iridarsenite (iridium diarsenide) by GGA-PBEsol → enthalpy of formation -0.49 eV per atom
zinc-blende gallium antimonide (F-43m) by r²SCANh → B0 56 GPa; vs expt.: bulk modulus = 56 GPa (polycrystal, 298 K)